First-principles data

Task: estimate the r2SCAN result for an O atom (neighbours Zn at 1.89 Å (which has 4 O), In at 2.18 Å (5 O), In at 2.20 Å (5 O), In at 2.24 Å (6 O); 2.63 Å from the defect) at interstitial H (charge -1; as H on metal; nearest metals In at 1.8 Å, In at 2.3 Å, Ga at 3.2 Å, Zn at 3.5 Å and Ga at 3.5 Å) in low-density amorphous structure of InGaZnO<sub>4</sub> at 5.53 grams per cubic centimetre (remark: not checked against measurements; a learned potential made the glass; usually not the lowest form at this charge; without the cell's charged background, about 0.2 eV higher per unit of positive charge; with the core hole its sign may differ).
Answer: O 1s binding energy shift in the initial-state approximation, relative to the O mean in the pristine film -0.55 eV and initial-state contribution to the O 1s binding energy shift, referenced to the same atom with no defect present -0.54 eV